* dissociation of TaF3Cl2 into TaF2Cl2 and F in the gas phase: CCSD(T)//ωB97X-D3(BJ) (remark: not checked against measurements) bond dissociation energy (BDE) at 0 K 5.73 eV
* dissociation of AlF2I into AlFI and F in the gas phase: B2GP-PLYP-D3(BJ)//ωB97X-D3(BJ) (remark: not checked against measurements) bond dissociation energy (BDE) at 0 K 6.49 eV
* dissociation of PH(SiH3) into P(SiH3) and H in the gas phase: PBE0-D3(BJ)//ωB97X-D3(BJ) (remark: not checked against measurements) bond dissociation energy (BDE) at 0 K 3.17 eV
* gas-phase dissociation GeH3Ph → GeH2Ph + H: B2GP-PLYP-D3(BJ)//ωB97X-D3(BJ) (remark: not checked against measurements) bond dissociation energy (BDE) at 0 K 3.47 eV
* gas-phase dissociation PdH(acac) → PdH + acac, acac: acetylacetonato: PBE0-D3(BJ)//ωB97X-D3(BJ) (remark: not checked against measurements) bond dissociation energy (BDE) at 0 K 2.47 eV
* the gas-phase dissociation N2O → NO + N, parent molecule: nitrous oxide: PBE0-D3(BJ)//ωB97X-D3(BJ) (remark: not checked against measurements) bond dissociation energy (BDE) at 0 K 5.11 eV
* dissociation of SrCl2 into SrCl and Cl in the gas phase: B2GP-PLYP-D3(BJ)//ωB97X-D3(BJ) (remark: not checked against measurements) bond dissociation energy (BDE) at 0 K 4.77 eV
* dissociation of MoH2F into MoHF and H in the gas phase: PBE0-D3(BJ)//ωB97X-D3(BJ) (remark: not checked against measurements) bond dissociation energy (BDE) at 0 K 2.47 eV
* gas-phase dissociation Rh(MeCp)(CO) → Rh(MeCp) + CO: r2SCAN-D4//ωB97X-D3(BJ) (remark: not checked against measurements; a ground state's spin is unsure) bond dissociation energy (BDE) at 0 K 2.43 eV
* gas-phase dissociation AsMe2Ph → AsMe2 + Ph: B2GP-PLYP-D3(BJ)//ωB97X-D3(BJ) (remark: not checked against measurements) bond dissociation energy (BDE) at 0 K 3.27 eV
* the gas-phase dissociation Sn(O)H → SnH + O: ωB97M-V//ωB97X-D3(BJ) (remark: not checked against measurements) bond dissociation energy (BDE) at 0 K 3.52 eV
* gas-phase dissociation AlCl(OtBu) → AlCl + OtBu: PBE0-D3(BJ)//ωB97X-D3(BJ) (remark: not checked against measurements) bond dissociation energy (BDE) at 0 K 2.88 eV
* gas-phase dissociation Ir(thd)(CO) → Ir(thd) + CO, thd: 2,2,6,6-tetramethyl-3,5-heptanedionato: ωB97M-V//ωB97X-D3(BJ) (remark: not checked against measurements; far from the other functionals) bond dissociation energy (BDE) at 0 K 2.92 eV
* gas-phase dissociation SeMe(iPr) → SeMe + iPr: r2SCAN-D4//ωB97X-D3(BJ) (remark: not checked against measurements) bond dissociation energy (BDE) at 0 K 2.28 eV
* the gas-phase dissociation HfCp2F2 → HfCp2F + F: B2GP-PLYP-D3(BJ)//ωB97X-D3(BJ) (remark: not checked against measurements) bond dissociation energy (BDE) at 0 K 6.27 eV
* dissociation of RhOBr into RhBr and O in the gas phase: r2SCAN-D4//ωB97X-D3(BJ) (remark: not checked against measurements) bond dissociation energy (BDE) at 0 K 4.28 eV
* bond scission in a free OCH2CF3 molecule to form CF3 and HCHO, parent molecule: 2,2,2-trifluoroethoxyl radical: PBE0-D3(BJ)//ωB97X-D3(BJ) (remark: not checked against measurements) bond dissociation energy (BDE) at 0 K 0.92 eV
* dissociation of TeS2 into TeS and S in the gas phase: B2GP-PLYP-D3(BJ)//ωB97X-D3(BJ) (remark: not checked against measurements) bond dissociation energy (BDE) at 0 K 2.54 eV
* gas-phase dissociation GaMe(NHMe) → Ga(NHMe) + CH3: ωB97M-V//ωB97X-D3(BJ) (remark: not checked against measurements) bond dissociation energy (BDE) at 0 K 1.10 eV
* the gas-phase dissociation InMeI2 → InMeI + I: r2SCAN-D4//ωB97X-D3(BJ) (remark: not checked against measurements) bond dissociation energy (BDE) at 0 K 2.77 eV
* the gas-phase dissociation Te(SMe)2 → Te(SMe) + SMe: B2GP-PLYP-D3(BJ)//ωB97X-D3(BJ) (remark: not checked against measurements) bond dissociation energy (BDE) at 0 K 2.11 eV
* dissociation of YH2(OH) into YH(OH) and H in the gas phase: CCSD(T)//ωB97X-D3(BJ) (remark: not checked against measurements) bond dissociation energy (BDE) at 0 K 3.03 eV
* gas-phase dissociation IrCp(CO)(N2) → Ir(CO)(N2) + Cp: B2GP-PLYP-D3(BJ)//ωB97X-D3(BJ) (remark: not checked against measurements) bond dissociation energy (BDE) at 0 K 3.71 eV
* gas-phase dissociation IrCp(N2) → IrCp + N2: B2GP-PLYP-D3(BJ)//ωB97X-D3(BJ) (remark: not checked against measurements) bond dissociation energy (BDE) at 0 K 1.64 eV